First-principles data

Calculations on the (01-12) surface of β-SrCN2 in R-3m with r2SCAN yield a valence band maximum below the vacuum level of 4.44 eV.